Computed values

According to HSE06, Pd<sub>3</sub>Se<sub>2</sub> [Cmcm, no. 63] has a calculated electronic band gap of 0.00 eV.
At the PBEsol level, Fe<sub>2</sub>GaC [P-6m2, no. 187] (-3% biaxial strain parallel to (10-10)) shows a density of states N(E) averaged over approximately E<sub>F</sub> ± 0.4 eV of 0.655 states/eV per atom, a largest local magnetic moment (spin contribution) of 1.152 μ_B, an energy difference ΔE with respect to the unstrained lattice of 18.23 meV atom⁻¹ and an average in-plane stress (tensile positive) of -10.23 GPa.
According to rev-vdW-DF2, TaNb<sub>6</sub>WC<sub>4</sub> [P3m1, no. 156] (+1% biaxial strain parallel to (0001)) has a density of states N(E) averaged over approximately E<sub>F</sub> ± 0.4 eV of 0.451 states/eV per atom.
According to optB86b-vdW, Nb<sub>2</sub>Cu [P6<sub>3</sub>/mmc, no. 194] has a density of states N(E) averaged over approximately E<sub>F</sub> ± 0.2 eV of 0.921 states/eV per atom.
According to PBEsol, Nb<sub>3</sub>Si<sub>5</sub>C<sub>8</sub> [P3m1, no. 156] (under an applied pressure of 9 GPa) has a density of states N(E) averaged over approximately E<sub>F</sub> ± 0.4 eV of 0.353 states/eV per atom.
According to GAM, AgBC<sub>4</sub>N<sub>4</sub> [P-43m, no. 215] (-0.8% biaxial strain parallel to (001)) has a calculated E<sub>g</sub>^dir of 4.737 eV.
According to MACE-MPA-0 (machine-learned potential), Lu2O2S [P-3m1] has an atomic volume of 15.3 Å³ per atom.
At the HSE06 level, Cd<sub>4</sub>Hg<sub>2</sub>SeTe<sub>5</sub> [Cm, no. 8] (under an applied pressure of 3 GPa) shows a maximum first-shell bond length around cadmium of 2.808 Å and a volume change of -6.100 %.